Calculated properties

PBE0 predicts that KTaSiO5 [Cm] has a calculated E$_{gap}$ of 5.4 eV.
GW (G₀W₀@r2SCAN) gives cubic barium stannate [Pm-3m, cubic] (start: r²SCAN) a calculated E$_{gap}$ of 3.1 eV. When BaSnO3 (Pm-3m) is measured, the band gap is 3.0 eV (perovskite, approximate).
r²SCAN predicts that orthorhombic YAlSn [Cmcm, orthorhombic] has a calculated E$_{gap}$ of 0.0 eV.
HSE predicts that orthorhombic LiSrP [Pnma, orthorhombic] has a calculated E$_{gap}$ of 1.9 eV.
HSE predicts that orthorhombic Cs$_3$CuTeS$_9$ [Cmce, orthorhombic] has a calculated E$_{gap}$ of 2.4 eV.
r2SCAN+rVV10 gives Ra2TlBi2 [Immm] a calculated E$_{gap}$ of 0.0 eV.
GW (G₀W₀@r2SCAN) predicts that monoclinic Hg$_2$Sb$_3$Br [C2/c, monoclinic] (start: r²SCAN) has a calculated E$_{gap}$ of 1.3 eV.
r2SCAN+rVV10 predicts that hexagonal BaZnGe [P6$_3$/mmc, hexagonal] has a calculated E$_{gap}$ of 0.0 eV.
HSE predicts that trigonal MoAs$_2$Te$_2$ [P3m1, trigonal] has a calculated E$_{gap}$ of 1.5 eV.
HSE predicts that monoclinic RbB$_2$F$_7$ [C2, monoclinic] has a calculated E$_{gap}$ of 10.6 eV.
HSE gives trigonal Li$_2$B$_3$N$_3$Br$_2$ [P321, trigonal] a calculated E$_{gap}$ of 5.0 eV.
DD-r2SCANH with spin-orbit coupling gives orthorhombic AlOBr (aluminum oxybromide) [Pmmn, orthorhombic] a calculated E$_{gap}$ of 7.0 eV.